First-principles data

Formula, Symmetry, Method, Result
Sn₂Ga₃Ba₃SbO₁₄ (112̄1) surface, #150, r²SCAN, surface energy 1.00 J/m²
Cd₃MgNa₆Sb₂O₁₂, #3, r²SCAN, net moment 0.00 μB per atom
Cu₂₇Se₁₆ (011) surface, #25, r²SCAN, surface energy 0.35 J/m²
SnCs₄S₄, #218, r²SCAN+rVV10, bulk modulus 21 GPa